{"compound": "unsupported 8-cation-layer HfO₂ (111) slab cleaved from the monoclinic P21/c phase", "system": "H₂O uptake: 4 per 49 Å² per face", "method": "LDA on r2SCAN+rVV10 geometries", "remark": "not checked against measurements; sensitive to the arrangement of H", "magnitude of the vacuum-level step across the film [eV]": 0.00}